[PBEsol] LaIrSi3 in I4mm, #107, Pt dopant on an Ir site, 1/5 substitution: density of states within about 0.4 eV of the Fermi level = 0.329 states/eV per atom
[SCAN] ordered HfSSe0.5Te0.5 in Pm, #6, neutral S monovacancy (site 1 of 2), simulation box of 24 atoms: density of states within about 0.4 eV of the Fermi level = 0.370 states/eV per atom
[PBE] Nb2MoN3 in P-6m2, #187, neutral Nb-on-Mo antisite defect, simulation box of 24 atoms: density of states within about 0.4 eV of the Fermi level = 0.242 states/eV per atom
[r²SCAN] LuThAl6 in P-6m2, #187, neutral N in an interstitial position, simulation box of 24 atoms: density of states within about 0.4 eV of the Fermi level = 0.365 states/eV per atom